MgCoGa2 in Pnma was studied in r2SCAN, where its density equals 6.14 g/cm³, its energy above competing phases equals -30 meV/atom, its cohesive energy equals 3.25 eV/atom and its states at Fermi level equals 0.16 per eV per atom.
tellurium(VI) oxide (TeO3) in P4_1 was studied in PBE, where its density equals 4.14 g/cm³, its energy above competing phases equals 276 meV/atom and its cohesive energy equals 3.45 eV/atom. When TeO3 (R-3c) is measured, the density is 5.07 g/cm³.
Within PBE, MgRh7H2 in P4/mmm is found to have a density of 10.32 g/cm³, an energy above competing phases of 22 meV/atom, a cohesive energy of 4.71 eV/atom and a states at Fermi level of 1.03 per eV per atom.
plumbic oxide (PbO2) in Fm-3m was studied in r2SCAN, where its density equals 10.56 g/cm³, its energy above competing phases equals 120 meV/atom, its cohesive energy equals 3.68 eV/atom and its states at Fermi level equals 0.13 per eV per atom. Measurements on PbO2 (P42/mnm) find a cohesive energy of 970.7 kJ/mol (298 K). Measurements on PbO2 (phase not stated) find a density of 9375 kg/m³ (tetragonal).